Computed values

compound; case; functional; remark; result
bare Si(100), with buckled dimers (p(2×2)); "surface Si atom (bonded to 3 Si, and to I of the adsorbate; 0.5 Å below the adsorbate-free surface's top heavy atom) beside intact adsorbed SiH2I2, coverage 0.85 per nm²"; PBEsol ΔSCF on r²SCAN+rVV10 geometries; "its lab check passed, but had no case like this; at best metastable, as a reacted form is lower"; "Si 2p3/2 BE (vs. E_vac of the adsorbate-free surface, one-point calibration to experiment) 104.88 eV; ΔE_B(Si 2p3/2) relative to the substrate line 0.54 eV"
bare RuAl(110) surface; Si atom (bonded to 4 Br) of intact adsorbed SiBr4, coverage = 1.00/nm2; r²SCAN ΔSCF on r²SCAN+rVV10 geometries; "its lab check passed, but had no case like this; at best metastable, as a reacted form is lower"; binding energy E_b of the silicon 2p3/2 level with respect to the Fermi energy after calibration to one experimental line 102.40 eV
clean NiSi(010) surface (indexed in Pnma with b as the shortest axis); "surface Si atom (bonded to 4 Ni and Si, and to Sn of the adsorbate; 0.1 Å above the adsorbate-free surface's top heavy atom) beside reacted SnCl4 (split into Cl2Sn (on Ni and Si) and 2 × Cl (on Si)), coverage = 0.89/nm2"; PBEsol ΔSCF on r²SCAN+rVV10 geometries; "its lab check passed, but had no case like this; the thin slab distorts; the surface is metastable, as it has a lower form; other products may be lower"; "binding energy E_b of the silicon 2p3/2 level with respect to the Fermi energy after calibration to one experimental line 99.16 eV; ΔE_B(Si 2p3/2) relative to the substrate line -0.60 eV"
O-precovered Ru(0001) (0.25 ML, hcp sites, 2×2); "Si atom (bonded to 3 H and N; Si-N 1.74 Å; one of 2 alike) of intact adsorbed trisilylamine, coverage = 0.99/nm2"; RPBE ΔSCF on r²SCAN+rVV10 geometries; "its lab check passed, but had no case like this; at best metastable, as a reacted form is lower"; binding energy E_b of the silicon 2p3/2 level with respect to the Fermi energy after calibration to one experimental line 101.08 eV
bare CoSi2(111), ending in a Si-Co-Si trilayer; "surface Si atom (bonded to 3 Co and 3 Si, and to F of the adsorbate; level with the adsorbate-free surface's top heavy atom) beside reacted SiF4 (split into F3Si (on Co) and F (on Si)), coverage 0.91 per nm²"; RPBE ΔSCF on r²SCAN+rVV10 geometries; "its lab check passed, but had no case like this; other products may be lower"; "binding energy E_b of the silicon 2p3/2 level with respect to the Fermi energy after calibration to one experimental line 99.86 eV; ΔE_B(Si 2p3/2) relative to the substrate line 0.37 eV"
dried a-SiO₂ slab with a free OH coverage of 1.4 nm⁻² and strained Si exposed at the surface; "surface Si atom (bonded to H and 3 O; 1.4 Å below the adsorbate-free surface's top heavy atom) beside reacted SiHMe3 (split into C3H9Si (on O) and H (on Si)), coverage = 0.69/nm2"; HSE06 ΔSCF on r²SCAN+rVV10 geometries; "its lab check passed, but had no case like this; one small patch, and a learned potential made the glass; the surface is metastable, as it has a lower form; other products may be lower"; "Si 2p3/2 BE (vs. E_vac of the adsorbate-free surface, one-point calibration to experiment) 108.59 eV; ΔE_B(Si 2p3/2) relative to the substrate line -0.27 eV"
bare C54-TiSi2(001); "surface Si atom (bonded to Si and 4 Ti, and to Hf of the adsorbate; 0.2 Å below the adsorbate-free surface's top heavy atom; one of 2 alike) beside intact adsorbed HfCl4, coverage 0.64 per nm²"; RPBE ΔSCF on r²SCAN+rVV10 geometries; "its lab check passed, but had no case like this; the thin slab distorts; the surface is metastable, as it has a lower form; partly dissociated, with a bond stretched by over 18%"; "binding energy E_b of the silicon 2p3/2 level with respect to the Fermi energy after calibration to one experimental line 98.92 eV; ΔE_B(Si 2p3/2) relative to the substrate line -0.16 eV"
Si₀.₅Ge₀.₅(100)-(2×1):H with one H per dimer atom; "surface Si atom (bonded to 3 Ge, and to Si of the adsorbate; 0.1 Å above the adsorbate-free surface's top heavy atom) beside the adsorbed product of the step Si-H* + SiMe3(NMe2) → Si-SiMe3* + HNMe2, coverage = 0.82/nm2"; PBEsol ΔSCF on r²SCAN+rVV10 geometries; "its lab check passed, but had no case like this; one random arrangement of the alloy; the product may have lower forms"; "Si 2p3/2 BE (vs. E_vac of the adsorbate-free surface, one-point calibration to experiment) 103.96 eV; ΔE_B(Si 2p3/2) relative to the substrate line -0.12 eV"
bare (0001) face of beta-Si₃N₄; "surface Si atom (bonded to 3 N, and to O of the adsorbate; 0.2 Å below the adsorbate-free surface's top heavy atom) beside reacted EtOH (split into C2H5O (on Si) and H (on N)), coverage = 0.67/nm2"; PBEsol ΔSCF on r²SCAN+rVV10 geometries; "its lab check passed, but had no case like this; the surface is metastable, as it has a lower form; other products may be lower"; "Si 2p3/2 BE (vs. E_vac of the adsorbate-free surface, one-point calibration to experiment) 107.14 eV; ΔE_B(Si 2p3/2) relative to the substrate line 0.42 eV"
uncovered, distorted (100) face of TaN in its cubic phase; "Si atom (in ClH2Si; bonded to 2 H and Cl, and to Ta of the surface) of reacted SiH2Cl2 (split into ClH2Si (on Ta) and Cl (on Ta)), coverage = 0.65/nm2"; r²SCAN ΔSCF on r²SCAN+rVV10 geometries; "its lab check passed, but had no case like this; the thin slab distorts; the surface is metastable, as it has a lower form; the slab is probably too thin, so it may be 0.4 eV off; other products may be lower"; binding energy E_b of the silicon 2p3/2 level with respect to the Fermi energy after calibration to one experimental line 100.53 eV
bare (110)-oriented molybdenum surface; "Si atom (in C3H7Si; bonded to C, and to 4 Mo of the surface) of reacted Si(nPr)Cl3 (split into C3H7Si (on Mo) and 3 × Cl (on Mo)), coverage = 0.89/nm2"; PBEsol ΔSCF on r²SCAN+rVV10 geometries; "its lab check passed, but had no case like this; other products may be lower"; binding energy E_b of the silicon 2p3/2 level with respect to the Fermi energy after calibration to one experimental line 98.78 eV
bare (0001)-oriented cobalt surface; "Si atom (in Cl2Si; bonded to 2 Cl, and to 3 Co of the surface) of reacted Si2Cl6 (split into Cl3Si2 (on Co) and 3 × Cl (on Co)), coverage = 1.19/nm2"; r²SCAN ΔSCF on r²SCAN+rVV10 geometries; "its lab check passed, but had no case like this; other products may be lower"; binding energy E_b of the silicon 2p3/2 level with respect to the Fermi energy after calibration to one experimental line 100.62 eV
InGaZnO₄ (amorphous, bare surface); "Si atom (in C2H8NSi; bonded to 2 H and N, and to O of the surface) of reacted SiH3(NMe2) (split into C2H8NSi (on O and Zn) and H (on Ga)), coverage = 0.86/nm2"; PBEsol ΔSCF on r²SCAN+rVV10 geometries; "its lab check passed, but had no case like this; one small patch, and a learned potential made the glass; other products may be lower"; Si 2p3/2 BE (vs. E_vac of the adsorbate-free surface, one-point calibration to experiment) 107.37 eV
pristine (0001) facet of α-phase Al₂O₃; Si atom (bonded to 3 C and Cl) of intact adsorbed SiMe3Cl, coverage = 0.73/nm2; r²SCAN ΔSCF on r²SCAN+rVV10 geometries; "its lab check passed, but had no case like this; at best metastable, as a reacted form is lower"; Si 2p3/2 BE (vs. E_vac of the adsorbate-free surface, one-point calibration to experiment) 107.04 eV
Si-face 4H-SiC(0001) with 1 ML of H in on-top sites; "surface Si atom (bonded to 3 C, and to O and Ru of the adsorbate; 0.1 Å above the adsorbate-free surface's top heavy atom; one of 2 alike) beside reacted RuO4 (split into ORu (on C and Si) and 3 × OH (with H from the slab, on Si)), coverage = 1.02/nm2"; PBEsol ΔSCF on r²SCAN+rVV10 geometries; "its lab check passed, but had no case like this; other products may be lower"; "Si 2p3/2 BE (vs. E_vac of the adsorbate-free surface, one-point calibration to experiment) 105.86 eV; ΔE_B(Si 2p3/2) relative to the substrate line 0.28 eV"
bare (111)-oriented iridium surface; "Si atom (in Cl2Si; bonded to 2 Cl, and to 3 Ir of the surface) of reacted SiH2Cl2 (split into Cl2Si (on Ir) and 2 × H (on Ir)), coverage = 0.98/nm2"; RPBE ΔSCF on r²SCAN+rVV10 geometries; "its lab check passed, but had no case like this; other products may be lower"; binding energy E_b of the silicon 2p3/2 level with respect to the Fermi energy after calibration to one experimental line 100.64 eV